Calculated properties

Q: What does r²SCAN+SOC give for W3VSi2C6 in P3m1 (pressure: 5 GPa)?
A: The mean atomic volume is 11.5 Å³/atom.

Q: What does SevenNet-l3i5 (machine-learned potential) give for Mg2Hg2Se3Te in P3m1?
A: The mean atomic volume is 30.7 Å³/atom.

Task: estimate the HSE06 result for ScCd3AlO6 in R3m (pressure: 12 GPa).
Answer: mean atomic volume 12.4 Å³/atom

Task: estimate the MACE-MPA-0 (machine-learned potential) result for MgAl2TiO6 in R3 (-3.6% uniaxial deformation along [0001]).
Answer: mean atomic volume 9.3 Å³/atom